## SiO2/Si3N4, Si atom (bonded to 3 O at 1.65 to 1.70 Å and 1 Si at 2.36 Å; 1.3 Å from the defect's centre; 1.5 Å into the amorphous SiO2 from the interface) at an O vacancy (charge -2; 0.4 Å into the amorphous SiO2 from the interface) in a stack
PBEsol ΔSCF on HSE06 geometries results
remark: atoms' shifts narrowly missed their lab check; one small model of the interface; the carrier is trapped on other atoms nearby; the frozen core made Si's shifts 12% too large in test molecules
defect-induced shift in the Si 2p binding energy of the same atom: -2.33 eV
Si 2p core-level shift in the initial-state approximation, with respect to the same atom in the absence of the defect: -1.60 eV
core-hole screening contribution to the Si 2p shift with respect to the same atom in the absence of the defect: -0.73 eV

## wurtzite aluminum nitride (space group P63mc), pair made of Li replacing Al and a N vacancy, charge 0, spin 1/2, about Cs symmetry, nucleus: N with 4 Al at 1.84 to 1.93 Å, 3.14 Å from the atom with the most spin, mean of 2 alike
HSE06 hybrid DFT results
¹⁴N isotropic hyperfine coupling constant: 5.13 MHz
¹⁴N anisotropic hyperfine constant b (A∥ = a + 2b): 1.38 MHz
¹⁴N NQCC: 0.40 MHz
asymmetry parameter of the electric-field-gradient (EFG) tensor: 0.56
∫(ρ↑ − ρ↓) dV over the atom's Voronoi cell: 0.027 electrons
l = 0 projected spin population in the atom's PAW sphere: 0.002 electrons